{"compound": "HfTiS4", "space_group": "No. 7", "method": "PBE", "electron band mass [m₀]": 0.87}
{"compound": "WMoSe4", "space_group": "No. 187", "method": "GFN1-xTB (tight binding)", "remark": "doubtful", "electron band mass [m₀]": 1.06}
{"compound": "ZrCl4 (zirconium chloride)", "space_group": "No. 13", "method": "LDA", "remark": "doubtful", "electron band mass [m₀]": 3.10}
{"compound": "Hf2ZrTiO8", "space_group": "No. 21", "system": "ε_biax = +3.6% in the (001) plane", "method": "r2SCAN+D3(BJ)", "remark": "doubtful", "electron band mass [m₀]": 1.07}
{"compound": "Be2YN2Cl", "space_group": "No. 187", "system": "using the Be2ScN2Cl cell parameters", "method": "PBE", "electron band mass [m₀]": 0.97}
{"compound": "KBiTi2O6", "space_group": "No. 123", "system": "under 2.5 GPa pressure", "method": "r2SCAN", "electron band mass [m₀]": 0.74}
{"compound": "Cd4GeSiO8", "space_group": "No. 156", "method": "PBEsol", "electron band mass [m₀]": 0.25}
{"compound": "Rb2Te (dirubidium telluride)", "space_group": "No. 194", "method": "revPBE+D3(BJ)", "electron band mass [m₀]": 0.24}
{"compound": "MoSeTe", "space_group": "No. 187", "method": "PBE+D3(BJ)", "remark": "doubtful", "electron band mass [m₀]": 0.48}
{"compound": "ScTaCl8", "space_group": "No. 3", "method": "LDA", "electron band mass [m₀]": 2.54}
{"compound": "CdI2 (cadmium diiodide)", "space_group": "No. 137", "method": "rVV10", "electron band mass [m₀]": 0.21}
{"compound": "CaGa2Se4 (calcium selenogallate)", "space_group": "No. 82", "method": "PBE+U", "electron band mass [m₀]": 0.24}
{"compound": "PbTaSbO6", "space_group": "F-43m", "method": "PBEsol", "electron band mass [m₀]": 0.36}
{"compound": "Ca2ZrSnO6", "space_group": "No. 123", "method": "revPBE", "electron band mass [m₀]": 0.31}
{"compound": "TiGeO4", "space_group": "R-3m", "system": "on the lattice of SnGeO4", "method": "PBEsol", "electron band mass [m₀]": 1.70}
{"compound": "BaPbN2C2S2Cl2", "space_group": "No. 6", "system": "uniaxial [010] strain of -1.6%", "method": "LDA", "electron band mass [m₀]": 0.81}